Computed values

With ωB97M-V//r2SCAN+rVV10, we obtain for InMe3 adsorbed on α-cristobalite SiO2(101) with 4.9 Si-H per nm² (coverage 0.61 × 10¹⁴ cm⁻², molecular state) (remark: not checked against measurements) an adsorption energy, negative when adsorption is favourable of -0.60 eV.